DFT results

The (110) surface of Rb2VF2Cl4 (space group C2/m) (11.2 Å film) was studied in DFT-r2SCAN, where its IP equals 6.3 eV.
Within DFT-r2SCAN, chalcopyrite copper aluminum sulfide is found to have a calculated largest energy gap near the Fermi level of 2.283 eV and a calculated energy gap between occupied and unoccupied states of 2.283 eV. As measured, it has a band gap of 3.5 eV (chalcopyrite, direct).